DFT results

| Compound | System | Functional | Remark | Isotropic HFCC (95Mo) of the atom with the largest spin population, charge state 0 [MHz] |
|---|---|---|---|---|
| hydrogen interstitial (H_i) in the vicinity of the monolayer MoS$_{2}$/a-HfO$_{2}$ interface | 0.3 Å into the monolayer MoS2 from interface 1, bonded to 1 O at charge +1, bonded to 1 Hf at charge -1 | HSE06+D3(BJ) | one site in one model; this method missed its lab check | 41.2 |